crystal & space group & system & method & remark & highest zone-center phonon [cm-1] \\
\hline
SrAuO2 (strontium gold oxide) & P4/mmm & - & PET-OMAD-S (machine-learned potential) & without LO-TO splitting & 535 \\
Cd3Hg2Zn3S8 & P3m1 & -1% biaxial strain in the (0001) plane & HSE06 hybrid DFT & without LO-TO splitting & 337 \\
Ti4C & I41/amd & - & PET-OMAD-S (machine-learned potential) & without LO-TO splitting & 575 \\
ordered In0.2Ga0.8P0.2As0.8 & R3m & -0.75% biaxial strain in the (0001) plane & GGA-PBEsol & without LO-TO splitting & 355 \\